DFT results

Calculations on RbCuMnTeS in C222₁, no. 20 with PET-OMat-S (machine-learned potential) (remark: not the ground state) yield a B0 of 26 GPa.